First-principles data

Ta(110) with adsorbed MoCl5 and no other surface species or termination layer (molecularly adsorbed at 0.81 per nm²) was studied in vdW-DF2 (remark: at best metastable, as a reacted form is lower in r2SCAN+rVV10), where its shortest bond from adsorbate Mo to surface Ta equals 2.71 Å.